Computed values

The band of the symmetric N-H stretch of NH2 bonded to Hf (one mode per cell) at the reacting site after the step N-HfCl3* + NH3 → N-HfCl2(NH2)* + HCl (earlier: HfCl4 binds at N-H and loses Cl as HCl) on β-Si3N4(0001) surface terminated with 6.0 NH2 and 6.0 NH per nm² (1.5 nm² cell) was studied in PBEsol (remark: the product may have lower forms), where its mean bond distance of the stretching bonds equals 1.028 Å.

An O atom (bonded to 2 In and 1 Ga; 3.48 Å from the defect) at an O vacancy holding one H (charge +1; as H on metal; the missing O was bonded to 2 In and 1 Ga; nearest metals Ga at 1.8 Å, In at 2.3 Å, In at 2.7 Å, Zn at 3.2 Å and In at 3.5 Å) in InGaZnO4 (amorphous, low density, 4.75 g/cm³) was studied in r²SCAN (remark: not checked against measurements; a learned potential made the glass; without the cell's charged background, about 0.2 eV higher per unit of positive charge; with the core hole its sign may differ), where its O 1s BE shift (initial state only) vs. mean O BE of the defect-free film equals -0.05 eV and its initial-state O 1s core-level binding energy shift relative to the same atom in the defect-free structure equals 0.12 eV.

Within PBEsol, W [#229] (in shear on (112) along [11-1], other stresses relaxed) (remark: past the first instability in r2SCAN) is found to have a Cauchy shear stress τ under 31.5% shear deformation of 26.6 GPa, a Cauchy shear stress τ under 35% shear deformation of 27.3 GPa, a Cauchy shear stress τ under 38.5% shear deformation of 27.3 GPa and a Cauchy shear stress τ under 42% shear deformation of 26.4 GPa.

Within HSE06, F on O's site in a stack of monoclinic HfO2(001) between Ti3AlC(001) electrodes (8.6 Å from the electrode's outer plane at interface 1, in the monoclinic HfO2, at a site bonded to 3 Hf, 7.5×10¹³ per cm²) (remark: one site in one model; run without spin) is found to have a q at EF of the electrode of 1 e, a number of electrons donated to the metal gate by the defect, Bader partitioning of 0.14, a minimum bond length at the F atom (F–Hf bond) of 2.18 Å and a QTAIM atomic charge of F of -0.82 e.

an isolated pair of neutral S and Cs atoms (lowest electronic state found, spin-unrestricted) was studied in scalar-relativistic r2SCAN (remark: spin-contaminated, so the true ground state's may differ), where its net number of unpaired spins at a separation of 0.25 Å equals 3 and its net number of unpaired spins at a separation of 0.3 Å equals 1.

Within r2SCAN+rVV10, a 4-atom Cu cluster on monolayer 1T-SnS2 (remark: this method missed its lab check; reactions weren't searched for, so a lower one may exist) is found to have a ΔE (surface-bond-breaking vs lowest-energy intact configuration) of -2.18 eV.

V(NMe2)4 adsorbed on α-cristobalite SiO2(101) with 4.9 single silanols per nm² (coverage 0.61 per nm², intact) was studied in rev-vdW-DF2//r2SCAN+rVV10 (remark: the same calculation in r2SCAN+rVV10 missed its lab check; at best metastable, as a reacted form is lower in r2SCAN+rVV10), where its adsorption energy, defined as E(adsorbate/surface) − E(surface) − E(free adsorbate) equals -0.87 eV.

an isolated slab with 3 metal-atom layers built from bulk P21/c ZrO2 in the (100) orientation (bare) was studied in r2SCAN+rVV10 (remark: not checked against measurements), where its mean cation–O bond length for 2-coordinate O on the higher-vacuum-level side equals 1.98 Å, its Bader charge averaged over O atoms bound to 2 cations on the face of higher vacuum level equals -1.21 e, its mean cation–O bond length for 4-coordinate O on the higher-vacuum-level side equals 2.27 Å and its Bader charge averaged over O atoms bound to 4 cations on the face of higher vacuum level equals -1.38 e.